{"formula": "In6NP5", "sg": "Pmm2", "xc": "DFT-r2SCAN", "lowest optical phonon at the zone centre (negative if imaginary) [cm⁻¹]": 49.51}
{"formula": "InGa4N4Sb", "sg": "Cm", "xc": "DFT-HSE06", "density of states within about 0.4 eV of the Fermi level [states/eV per atom]": 0.088}
{"formula": "Cd2HfSnO6", "sg": "R3", "case": "+1.5% biaxial strain in the (0001) plane", "xc": "LC-ωPBE", "calculated smallest direct gap [eV]": 8.927}
{"formula": "Ba2AgPO6", "sg": "I4/m", "xc": "HISS", "calculated smallest direct gap [eV]": 1.989}
{"formula": "2H-WSe2", "case": "+1.5% biaxial strain in the (0001) plane", "measured": "unstrained WSe2 (2H, P63/mmc): smallest direct gap = 1.78 eV (single crystal, 117 K, A exciton series limit, n = 2 to 5, thickness above 200 nm, exciton absorption series)", "xc": "HSE06+D3(BJ)", "calculated smallest direct gap [eV]": 1.734}
{"formula": "scheelite LuNbO4", "sg": "I41/a", "xc": "DFT-HSE06", "energy of formation [eV/atom]": -3.31}
{"formula": "Ge3C", "sg": "R3m", "xc": "DFT-PBEsol", "density [g/cm³]": 5.591, "mean distance to the nearest neighbour [Å]": 2.118, "lattice constant a [Å]": 3.604, "lattice constant c [Å]": 18.21, "mean distance from the C site to its 4 nearest neighbours [Å]": 2.117}
{"formula": "In2PSb", "sg": "Pmc21", "xc": "PET-OMat-S (machine-learned potential)", "lowest optical phonon at the zone centre (negative if imaginary) [cm⁻¹]": 35.52}